With r²SCAN, we obtain for SrCaAl2 (Cmcm) an unscreened plasma frequency of 2.28 eV, an rms Fermi velocity ⟨v_F²⟩^(1/2) of 4.12 ×10⁵ m/s, an interconnect figure of merit ρλ of 42.3 ×10⁻¹⁶ Ω m², an ωp,min of 1.82 eV, a max. plasma freq. of 2.61 eV and a resistivity–mean free path product along the best axis of 34.1 ×10⁻¹⁶ Ω m². With r²SCAN, we obtain for tetragonal InNi5Si (P4/mmm) a bare Drude plasma energy of 4.03 eV, a smallest eigenvalue of the unscreened plasma frequency tensor of 3.87 eV, an energy of the lowest-lying plasmon of 15.04 eV, a LSPR quality factor −ε′/ε″ (λ = 633 nm) of 0.52, a solar absorptance αs (opaque) of 37 % and a T_vis of a 10 nm film of 29 %. Calculations on monoclinic InSb3Se6 (P2_1/m) with r2SCAN+rVV10 yield a stiffness matrix element C44 of 23.4 GPa, a stiffness matrix element C55 of 11.0 GPa, a stiffness matrix element C66 of 18.5 GPa, a stiffness matrix element C15 of 2.9 GPa, a stiffness matrix element C25 of -1.6 GPa and a stiffness matrix element C35 of -1.3 GPa. With r2SCAN+rVV10, we obtain for RbZnScTe3 (Cmcm) a volume per atom of 31.7 Å³/atom. Calculations on ScMoB4 (Immm) with r²SCAN yield a Mo quadrupolar coupling magnitude of 2.90 MHz, a highest NQR transition frequency for Mo of 0.814 MHz, a Vzz(B) of 0.57 ×10²¹ V/m², a η of the EFG at B of 0.97, a B quadrupolar coupling magnitude of 0.562 MHz and a highest NQR transition frequency for B of 0.322 MHz. Calculations on triclinic V4O7F5 (P1) with r2SCAN+U shifted to the HSE06 gap yield a refractive index for 589 nm light polarised at an angle of 43° to the b-axis of 1.76, an index of refraction at 39° to the a-axis for a wavelength of 589 nm of 2.25 and a refractive index at 33° from [001] at a wavelength of 589 nm of 2.91. Calculations on tetragonal Cu4Zr3Si6 (I4/mmm) with r²SCAN yield a zirconium 4d occupation number per atom of 3.4, a normalized first moment of the occupied Zr 4d projected density of states about EF of -2.58 eV, a copper 3d occupation number per atom of 9.7, a normalized first moment of the occupied Cu 3d projected density of states about EF of -4.09 eV, a silicon 3p occupation number per atom of 3.0 and a normalized first moment of the occupied Si 3p projected density of states about EF of -3.72 eV. Calculations on trigonal PuTlKCl6 (P-31c) with r2SCAN+rVV10 yield an effective density of states for holes at T = 300 K of 4.8e+20 cm^-3, an energy separation to the next valence band of the same spin of 0.00 eV and a splitting between the highest spin-up and highest spin-down valence states of 0.06 eV.